Calculated properties

KPb5ScO12 (Cm); r2SCAN+rVV10; net magnetic moment μ 0.00 Bohr magnetons per atom
Sr₃Mg₃Sb₄ (I4̄3d, No. 220), start: r²SCAN; GW (G0W0@r2SCAN); calculated electronic band gap 1.56 eV
LaMoO4Cl (P21/c); r2SCAN meta-GGA; formation enthalpy -2.78 eV per atom
Cs6Ta5SbSi6S30 (P1); HSEsol; calculated electronic band gap 1.59 eV
K5ErMo4O16 (C2/c); r2SCAN meta-GGA; formation enthalpy -2.45 eV per atom
Heusler Pd₂HfSn; r2SCAN meta-GGA; crystallographic density Dx 12.03 g/cc; decomposition energy ΔEd (compound minus competing phases) 58 meV per atom; cohesive energy per atom 5.17 eV per atom; total DOS at the Fermi energy 0.37 per eV per atom
Ti₅PtZn₂ (P4̄m2, No. 115); r2SCAN meta-GGA (remark: the magnetic order is undecided); net magnetic moment μ 0.00 Bohr magnetons per atom
CsSc₅Zr₂Te₁₂ (C2/m, No. 12); r2SCAN+rVV10; incompressibility 24 GPa